DFT results

We ran HSE06 on orthorhombic LiBiO$_2$ [Pmn2$_1$] and found that its calculated least direct gap is 2.13 eV.